Simulation summary

At the RPBE level, a substitutional chlorine impurity at the sulfur site neighboring interstitial hydrogen (Cl_S–Hᵢ) in molybdenite (MoS₂) (P6₃/mmc, #194) (2H structure with measured lattice constants, Cs-symmetric defect in charge state -1) shows a H–Mo separation averaged over 2 neighbours of the defect's hydrogen atom (72-site supercell, single-k-point sampling) of 1.820 Å.